Computed values

| Formula | System | Functional | Remark | Intrinsic coercive field from the path's steepest slope (forward) [MV/cm] | Intrinsic coercive field from the path's steepest slope (backward) [MV/cm] |
|---|---|---|---|---|---|
| Gd- and F-doped o-ZrO$_2$ (Pca2₁), Gd on 3.12% of cation sites and F on 1.56% of anion sites | fully relaxed at zero stress, one Zr$_{31}$GdO$_{63}$F special quasirandom structure, uniform switching path that exchanges the polar and spacer layers | r²SCAN | the same calculation in r2SCAN+rVV10 missed its lab check; real films switch at far lower fields | 10.1 | 8.0 |
| polar orthorhombic HfO$_2$ with Ce substituting for 6.25% of the cations | +2% biaxially strained (111) film, disorder represented by a single Hf$_{30}$Ce$_2$O$_{64}$ SQS, concerted polarization flip along the tetragonal pathway | r²SCAN+rVV10 | this method missed its lab check; real films switch at far lower fields | 13.5 | 13.0 |
| polar orthorhombic (Pca21) Hf0.5Zr0.5O2 with La on 6.25% of the cation sites and compensating vacancies on 1.56% of the O sites | stress-free, one quasi-random Hf15Zr15La2O63 cell, uniform polarization reversal with oxygen crossing the cation planes, through Pbcm | r²SCAN | the same calculation in r2SCAN+rVV10 missed its lab check; real films switch at far lower fields | 17.1 | 16.6 |
| wurtzite GaN alloyed with Sc at 41.7% of the cation sites | (0001)-oriented film at -2% epitaxial strain, biaxial, one Ga$_{28}$Sc$_{20}$N$_{48}$ special quasirandom structure, uniform switching through the hexagonal layered (h-BN-type) phase | DFT-LDA | the same calculation in r2SCAN+rVV10 missed its lab check; real films switch at far lower fields | 28.1 | 27.9 |
| HfO$_2$:Cd (Pca2₁, 3.12% cation-site substitution, 1.56% of O sites vacant for charge balance) | fully relaxed at zero stress, one Hf$_{31}$CdO$_{63}$ special quasirandom structure, uniform switching path that exchanges the polar and spacer layers | r²SCAN+rVV10 | this method missed its lab check; another path to the same state is lower; real films switch at far lower fields | 18.2 | 16.6 |
| HfO$_2$:Mg (Pca2₁, 3.12% cation-site substitution, 1.56% of O sites vacant for charge balance) | +1% biaxially strained (001) film, disorder represented by a single Hf$_{31}$MgO$_{63}$ SQS, concerted polarization flip along the tetragonal pathway | DFT-LDA | the same calculation in r2SCAN+rVV10 missed its lab check; the tetragonal structure is distorted; real films switch at far lower fields | 16.4 | 14.5 |
| wurtzite GaN alloyed with Yb at 8.33% of the cation sites | zero pressure, single Ga$_{44}$Yb$_4$N$_{48}$ SQS realization, uniform (no nucleation or domain walls) switching through the layered hexagonal structure | DFT-LDA | the same calculation in r2SCAN+rVV10 missed its lab check; real films switch at far lower fields | 36.0 | 35.9 |
| HfO$_2$:Al (Pca2₁, 6.25% cation-site substitution, 1.56% of O sites vacant for charge balance) | cell relaxed to zero stress, single Hf$_{30}$Al$_2$O$_{63}$ SQS, all units switched together via the tetragonal structure | GGA-PBEsol | the same calculation in r2SCAN+rVV10 missed its lab check; the tetragonal structure is distorted; real films switch at far lower fields | 12.0 | 8.9 |
| wurtzite-type ZnO with magnesium on 50% of the cation sites, filling adjoining basal planes sequentially | Zn$_{24}$Mg$_{24}$O$_{48}$ cell relaxed to zero stress, spatially uniform P reversal passing through the layered hexagonal configuration | r²SCAN+rVV10 | this method missed its lab check; real films switch at far lower fields | 9.5 | 9.5 |
| Hf$_{0.5}$Zr$_{0.5}$O$_2$:Be (Pca2₁, 3.12% cation-site substitution, 1.56% of O sites vacant for charge balance) | cell relaxed to zero stress, single Zr$_{16}$Hf$_{15}$BeO$_{63}$ SQS, all units switched together via the tetragonal structure | r²SCAN | the same calculation in r2SCAN+rVV10 missed its lab check; real films switch at far lower fields | 13.3 | 9.7 |
| ZrO$_2$ in the polar orthorhombic Pca2_1 structure with Ce replacing 6.25% of the cations, the dopants filling adjacent (001) cation planes of the polar phase in turn | Zr$_{30}$Ce$_2$O$_{64}$ cell at zero stress, coherent polarization reversal along the Pbcm pathway, O ions moving across the cation planes | DFT-LDA | the same calculation in r2SCAN+rVV10 missed its lab check; real films switch at far lower fields | 13.6 | 13.6 |
| polar orthorhombic (Pca21) Hf0.5Zr0.5O2 with Y on 6.25% of the cation sites and F on 3.12% of the anion sites | stress-free, one quasi-random Hf15Zr15Y2O62F2 cell, uniform polarization reversal with oxygen crossing the cation planes, through Pbcm | GGA-PBEsol | the same calculation in r2SCAN+rVV10 missed its lab check; real films switch at far lower fields | 15.7 | 15.7 |
| Y- and F-doped o-HfO$_2$ (Pca2₁), Y on 12.5% of cation sites and F on 6.25% of anion sites | fully relaxed, one Hf$_{28}$Y$_4$O$_{60}$F$_4$ SQS, uniform shift-across (SA) switching path through Pbcm, O passing through the cation planes | DFT-LDA | the same calculation in r2SCAN+rVV10 missed its lab check; real films switch at far lower fields | 20.4 | 19.4 |
| polar orthorhombic (space group No. 29) ZrO$_2$ co-substituted with Al (3.12% of cation sites) and Sc (3.12% of cation sites) plus compensating O-site vacancies (1.56% of O sites) | fully relaxed, one Zr$_{30}$AlScO$_{63}$ SQS, uniform shift-across (SA) switching path through Pbcm, O passing through the cation planes | GGA-PBEsol | the same calculation in r2SCAN+rVV10 missed its lab check; real films switch at far lower fields | 13.8 | 14.0 |
| Gd- and F-doped o-ZrO$_2$ (Pca2₁), Gd on 6.25% of cation sites and F on 3.12% of anion sites | fully relaxed at zero stress, one Zr$_{30}$Gd$_2$O$_{62}$F$_2$ special quasirandom structure, uniform switching path that exchanges the polar and spacer layers | DFT-LDA | the same calculation in r2SCAN+rVV10 missed its lab check; real films switch at far lower fields | 8.7 | 5.3 |
| ZrO$_2$:In (Pca2₁, 6.25% cation-site substitution, 1.56% of O sites vacant for charge balance) | cell relaxed to zero stress, single Zr$_{30}$In$_2$O$_{63}$ SQS, all units switched together via the tetragonal structure | r²SCAN+rVV10 | this method missed its lab check; real films switch at far lower fields | 8.1 | 8.8 |
| wurtzite ZnO alloyed with Mg at 50% of the cation sites | zero pressure, single Zn$_{24}$Mg$_{24}$O$_{48}$ SQS realization, uniform (no nucleation or domain walls) switching through the layered hexagonal structure | DFT-LDA | the same calculation in r2SCAN+rVV10 missed its lab check; real films switch at far lower fields | 9.2 | 9.3 |
| polar orthorhombic (Pca21) HfO2 | (111) film at 0% biaxial strain, uniform polarization reversal with oxygen crossing the cation planes, through Pbcm | r²SCAN+rVV10 | this method missed its lab check; real films switch at far lower fields | 17.7 | 17.7 |
| cation-deficient wurtzite Al$_{0.67}$Sc$_{0.33}$N with 4.17% of cation sites vacant to compensate Si on 12.5% of cation sites | zero pressure, single Al$_{24}$Sc$_{16}$Si$_6$N$_{48}$ SQS realization, uniform (no nucleation or domain walls) switching through the layered hexagonal structure | r²SCAN+rVV10 | this method missed its lab check; real films switch at far lower fields | 17.0 | 16.9 |
| wurtzite Ga0.75Sc0.25N with O on 12.5% of the anion sites and compensating vacancies on 4.17% of the cation sites | stress-free, one quasi-random Ga34Sc12N42O6 cell, uniform polarization reversal through the layered hexagonal structure | GGA-PBEsol | the same calculation in r2SCAN+rVV10 missed its lab check; real films switch at far lower fields | 24.4 | 24.0 |
| HfO$_2$:Pb (Pca2₁, 3.12% cation-site substitution, 1.56% of O sites vacant for charge balance) | cell relaxed to zero stress, single Hf$_{31}$PbO$_{63}$ SQS, all units switched together via the tetragonal structure | r²SCAN+rVV10 | this method missed its lab check; the tetragonal structure is no minimum here, so the path may pass by others; real films switch at far lower fields | 16.8 | 11.2 |
| polar Pca2₁ ZrO$_2$ with cation-site fractions of 3.12% Ca and 6.25% Ta | cell relaxed to zero stress, single Zr$_{29}$Ta$_2$CaO$_{64}$ SQS, all units switched together via the tetragonal structure | r²SCAN | the same calculation in r2SCAN+rVV10 missed its lab check; real films switch at far lower fields | 10.6 | 9.9 |
| polar orthorhombic HfO$_2$ with Sn substituting for 25% of the cations | fully relaxed at zero stress, one Hf$_{24}$Sn$_8$O$_{64}$ special quasirandom structure, uniform switching path that exchanges the polar and spacer layers | GGA-PBEsol | the same calculation in r2SCAN+rVV10 missed its lab check; real films switch at far lower fields | 12.8 | 13.9 |
| polar orthorhombic Hf$_{0.5}$Zr$_{0.5}$O$_2$ with Ti substituting for 6.25% of the cations | -1% biaxially strained (001) film, disorder represented by a single Hf$_{15}$Zr$_{15}$Ti$_2$O$_{64}$ SQS, concerted polarization flip along the tetragonal pathway | DFT-LDA | the same calculation in r2SCAN+rVV10 missed its lab check; real films switch at far lower fields | 13.0 | 14.8 |